diamond cubic Si, defect pair of In at a substitutional site and a Cr interstitial defect, charge +1, spin 2, about Cs symmetry, nucleus: Si with 4 Si at 2.33 to 2.36 Å, 4.89 Å from the atom with the most spin / DD-PBE0 on HSE06 geometries (remark: the isotropic part lacks core polarization) / isotropic ²⁹Si hyperfine coupling a: -7.69 MHz / axial ²⁹Si hyperfine coupling b (A∥ = a + 2b): -0.83 MHz
zinc-blende SiC, Fe on the Si site, 3C polytype, charge -1, spin 5/2, about Td symmetry, nucleus: Si with 4 C at 1.85 to 1.89 Å, 3.08 Å from the atom with the most spin, mean of 12 alike / DD-PBE0 on HSE06 geometries (remark: the isotropic part lacks core polarization) / isotropic ²⁹Si hyperfine coupling a: -4.39 MHz / axial ²⁹Si hyperfine coupling b (A∥ = a + 2b): -0.58 MHz